Computed values

Compound & Symmetry & Functional & ρ (paramagnetic, DMFT, T = 600 K) [micro-ohm cm] & Paramagnetic-state thermoelectric power at 600 K from dynamical mean-field theory [μV K⁻¹] \\
\hline
MnNiSi & Pnma & r2SCAN+DMFT at 600 K with a fixed double counting, paramagnetic, with an assumed rate for phonons & 200 & 2 \\